Calculated properties

- K$_2$Sc$_2$NpSe$_6$ in C2/m: r²SCAN+rVV10 shifted to the HSE06 gap long-wavelength refractive index 2.36, ε$_{inf}$ 5.58, index of refraction at 589 nm 2.56, birefringence in the long-wavelength limit 0.254, birefringence Δn at 589 nm 0.384, threshold energy for direct absorption of 1 per micrometer 2.59 eV
- cesium trichlorotitanate(III) in C2/m: r²SCAN+U+rVV10 shifted to the HSE06 gap long-wavelength refractive index 1.79, ε$_{inf}$ 3.20, index of refraction at 589 nm 1.84, birefringence in the long-wavelength limit 0.107, birefringence Δn at 589 nm 0.165, threshold energy for direct absorption of 1 per micrometer 2.87 eV